Simulation summary

r2SCAN+rVV10 gives the (010) surface of KGe3AsP2 in Pmc21 an ionization potential (IP) of 3.53 eV.
r2SCAN+rVV10 predicts that the (310) surface plane of orthorhombic bismuth titanium oxide (Bi₂TiO₅) in Cmc2₁ has an ionization potential (IP) of 7.00 eV.
r2SCAN+rVV10 predicts that the (010) surface plane of monoclinic magnesium mercury selenide (Mg₂HgSe₃) in Cc has an ionization potential (IP) of 6.32 eV.
r²SCAN gives a bixbyite Ga₂O₃(111) slab an ionization potential (IP) of 7.18 eV.
r²SCAN gives the (210) surface of Ni2NbBO6 in Pnma an ionization potential (IP) of 5.93 eV.
r²SCAN predicts that the (011̄) surface plane of triclinic aluminum vanadium oxide (AlVO₄) in P1̄ has an ionization potential (IP) of 7.24 eV.
r2SCAN+rVV10 gives the (11-20) surface of MgHfO3 in R3c an ionization potential (IP) of 6.84 eV.
r²SCAN predicts that the (010) surface of TmMoO4 in P-1 (remark: 4f levels left out) has an ionization potential (IP) of 3.78 eV.